Simulation summary

Calculations on the reaction MoF2* → MoF* + F* on Mo(110) precovered with 6.2 I per nm² (1.12 nm² cell) with r²SCAN+rVV10//rev-vdW-DF2 (remark: this method puts whole depositions too far uphill) yield an energy of reaction with all species adsorbed separately of -0.14 eV.
Calculations on the reaction MoCl5 → MoCl4* + Cl* at a full inhibitor layer of CF3COOH (bound by CF3COOH → C2OF3* + O* + ½ H2; 3.4 per nm²), less one molecule per cell, on W (110), bare (A = 1.48 nm² per cell) with rev-vdW-DF2//r²SCAN+rVV10 (remark: not checked against measurements) yield a final-state energy with products adsorbed, relative to reactants at infinite separation of -2.78 eV.
Calculations on detachment of C2H5 from surface-bound Cu(C2H5), with both C2H5 and Cu staying adsorbed, on Cu(111) with r²SCAN+rVV10//rev-vdW-DF2 (remark: this method puts whole depositions too far uphill) yield an energy of reaction with all species adsorbed separately of 0.27 eV.
With HSE06-D3(BJ)//r²SCAN+rVV10, we obtain for the reaction OH* + EtSH → SEt* + H2O (EtSH = ethanethiol) on methylated amorphous SiO2 with 2.8 Si-CH3/nm² and 1.4 OH/nm² (model of SiOCH) (A = 1.45 nm² per cell) (remark: not checked against measurements; one patch of a glass that a learned potential made; the slab may have a lower form) a final-state energy with products adsorbed, relative to reactants at infinite separation of -0.07 eV, a ΔE_rxn (separated reactants → separated products) of 0.25 eV and a desorption energy E_des of the gas-phase product of 0.32 eV.